Computed values

DFT (r2SCAN) run on In4CuNi5 (P4/mmm) finished: ΔH_f = -0.08 eV atom⁻¹
DFT (r2SCAN) run on AgRuTaO6 (P312) finished: ΔH_f = -1.61 eV atom⁻¹